Computed values

compound & symmetry & system & theory & surface formation energy [J m-2] \\
\hline
ScNbN$_2$ & R-3m & (10-14)-oriented surface & DFT-PBEsol & 1.5 \\